DFT results

According to HSE06 (partly with r²SCAN force constants) + T-matrix and Boltzmann transport, Se on the C site (Se_C) in 3C-SiC (space group F-43m, #216) (net charge +2 per defect, number density 1 x 10^20/cm^3, scattering by free charge carriers excluded) (remark: the same calculation in r2SCAN missed its lab check on dopants that give free carriers; the defect's scattering is probably a little low) has an average inverse phonon lifetime due to defects at 2 THz of 0.52 ns⁻¹, an average inverse phonon lifetime due to defects at 3 THz of 4.1 ns⁻¹, an average inverse phonon lifetime due to defects at 4 THz of 31 ns⁻¹, an average inverse phonon lifetime due to defects at 6 THz of 280 ns⁻¹, an average inverse phonon lifetime due to defects at 8 THz of 100 ns⁻¹ and an average inverse phonon lifetime due to defects at 12 THz of 100 ns⁻¹.